Computed values

1. Bi2O3 in P21/c, S on O's site, site 4e at 0.07 0.13 0.82, in the growth that favours it most: r2SCAN with HSE06 band edges (remark: further charges may be stable) formation energy with Fermi level at valence band top (charge +4) -1.33 eV, formation energy with Fermi level at valence band top (charge +3) -1.28 eV, formation energy with Fermi level at valence band top (charge +2) -0.47 eV, formation energy with Fermi level at valence band top (charge +1) 0.69 eV, formation energy with Fermi level at valence band top (charge 0) 1.31 eV
2. B1 PbSe, lead vacancy, at the defect's most favorable μ limit: r2SCAN+rVV10 with HSE06 band edges formation energy with Fermi level at valence band top (charge 0) 0.70 eV, formation energy with Fermi level at valence band top (charge -1) 0.70 eV, formation energy with Fermi level at valence band top (charge -2) 0.70 eV